We ran r2SCAN+rVV10 with HSE06 band edges on a Mg_In center in β-NaFeO2-type LiInSe2 and found that its unpaired electrons (charge +1) is 0.00, its unpaired electrons (charge 0) is 1 and its unpaired electrons (charge -1) is 0.00.
When N on O's site in YMo2SbO9 (space group C2/c) (site 8f at 0.19 0.41 0.92) is calculated with r2SCAN with HSE06 band edges, the unpaired electrons (charge +1) is 0.00, the unpaired electrons (charge 0) is 1 and the unpaired electrons (charge -1) is 0.00.
We ran r2SCAN with HSE06 band edges on a P_Ga center in Ga3AlP4 (space group I-42m, #121) (2a (0, 0, 0)) and found that its unpaired electrons (charge +2) is 0.00, its unpaired electrons (charge +1) is 1, its unpaired electrons (charge 0) is 0.00 and its unpaired electrons (charge -1) is 1.
When interstitial O in CaGeO3 (space group I41/a) is calculated with r2SCAN with HSE06 band edges, the unpaired electrons (charge +2) is 0.00, the unpaired electrons (charge +1) is 1, the unpaired electrons (charge 0) is 0.00 and the unpaired electrons (charge -2) is 0.00.